Simulation summary

InSb (F-43m) with N on 1.56% of the Sb sites (2.3×10²⁰ cm⁻³), periodic array of neutral dopants, at the undoped r2SCAN+rVV10 lattice, no spin-orbit coupling / r²SCAN (remark: not checked against measurements; the doped cell's gap is inverted; the doped cell is a semimetal) / change in VBM energy due to doping, with the host atom cores as reference: -0.018 eV / VBM spectral weight: 96 % / N contribution to the valence band maximum: 0.5 % / EC(doped) − EC(undoped) with the host cores aligned: -0.395 eV / conduction-band-edge spectral weight after doping: 58 % / N character of the CBM: 3.1 %
bulk SiGe (F-43m) in which 1.56% of the silicon sites are occupied by thallium (impurity density 3.7×10²⁰ cm⁻³), ordered alloy, periodic array of neutral dopants, at the undoped r2SCAN lattice, no spin-orbit coupling / LAK on r2SCAN geometries (remark: not checked against measurements) / change in VBM energy due to doping, with the host atom cores as reference: 0.181 eV / VBM spectral weight: 74 % / Tl contribution to the valence band maximum: 7.5 % / EC(doped) − EC(undoped) with the host cores aligned: 0.025 eV / conduction-band-edge spectral weight after doping: 98 % / Tl character of the CBM: 0.5 %
crystalline BAs (F-43m) containing 3.12 Sn_B impurities per hundred B sites (1.1×10²¹ cm⁻³), periodic array of neutral dopants, at the undoped r2SCAN lattice, no spin-orbit coupling / TASK on r2SCAN geometries (remark: not checked against measurements) / change in VBM energy due to doping, with the host atom cores as reference: 0.007 eV / VBM spectral weight: 96 % / Sn contribution to the valence band maximum: 2.9 % / EC(doped) − EC(undoped) with the host cores aligned: -0.125 eV / conduction-band-edge spectral weight after doping: 96 % / Sn character of the CBM: 4.9 %